With r²SCAN, we obtain for CuCd7Rh15TiO32 (R3m) a density of 7.30 g/cm3, a ΔE vs. competing phases of 17 meV/atom and an E_coh of 4.49 eV/atom.